Calculated properties

Within hybrid DFT (HSE06), a neutral $\mathrm{Ti_{Nb}}$ center in TiNb$_{4}$C$_{4}$ [I4/m, tetragonal] (periodic cell with 36 atoms) is found to have a density of states N(E) averaged over approximately E$_{F}$ ± 0.4 eV of 0.309 states/eV per atom.
Within SOGGA, Nb substituting for Hf (site 1 of 2) in Hf4ZnC2Sb [P-6m2] (1 in 16) is found to have a density of states N(E) averaged over approximately E$_{F}$ ± 0.4 eV of 0.472 states/eV per atom.
A neutral Sn vacancy (site 2 of 6) in Sn3Ge2 [Cm] (30-atom cell) was studied in DFT (LDA), where its density of states N(E) averaged over approximately E$_{F}$ ± 0.4 eV equals 0.300 states/eV per atom.
A $\mathrm{Li_{Mg}}$ center in MgPt$_{2}$Ga [I4/mmm, tetragonal] (1 out of 8) was studied in HSEsol, where its density of states N(E) averaged over approximately E$_{F}$ ± 0.4 eV equals 0.175 states/eV per atom.
A $\mathrm{Pd_{Pt}}$ center in LaPt$_{4}$Ag [F$\bar{4}$3m, cubic] (1 out of 16) was studied in r2SCAN+rVV10, where its density of states N(E) averaged over approximately E$_{F}$ ± 0.4 eV equals 0.555 states/eV per atom.
Within HISS, Sb substituting for Ni in L12 Ni3Ge [Pm-3m] (16.7% Sb) is found to have a density of states N(E) averaged over approximately E$_{F}$ ± 0.4 eV of 0.360 states/eV per atom.
Within r2SCAN+D3(BJ)-ATM, an iodine atom occupying a sulfur lattice site (I_{S}) (next to 1 Mo and 2 Nb) in NbMo2ReS8 [Pmm2] (1 in 16) is found to have a density of states N(E) averaged over approximately E$_{F}$ ± 0.4 eV of 0.302 states/eV per atom.
A neutral $\mathrm{v_{Ag}}$ center in BaSrPdAg [F$\bar{4}$3m, cubic] (periodic cell with 32 atoms) was studied in DFT (r2SCAN), where its density of states N(E) averaged over approximately E$_{F}$ ± 0.4 eV equals 0.541 states/eV per atom.
Sc$_{2}$Se [P6$_{3}$/mmc, hexagonal] was studied in DFT (LDA), where its density of states N(E) averaged over approximately E$_{F}$ ± 0.4 eV equals 1.345 states/eV per atom.
Within DFT (r2SCAN), Li substituting for Ir in Mo3Ir [Pm-3n] (1 in 8) is found to have a density of states N(E) averaged over approximately E$_{F}$ ± 0.4 eV of 0.967 states/eV per atom.
A neutral $\mathrm{Ge_{Sn}}$ center in ordered Sn$_{0.25}$Si$_{1.25}$Ge$_{0.5}$C [Pmm2, orthorhombic] (periodic cell with 48 atoms) was studied in hybrid DFT (HSE06), where its density of states N(E) averaged over approximately E$_{F}$ ± 0.4 eV equals 0.080 states/eV per atom.
Within DFT (r2SCAN), Fe substituting for Ca in CaNbO3 [R3c] (1 in 6) (remark: doubtful: the run may have ended in a false, metastable or unconverged electronic or spin state) is found to have a density of states N(E) averaged over approximately E$_{F}$ ± 0.4 eV of 0.340 states/eV per atom, a spin polarization near the Fermi level of -31.66 %, a net spin magnetization integrated over the cell of 0.759 Bohr magnetons and a largest single-site spin moment (m$_{max}$) of 3.154 Bohr magnetons.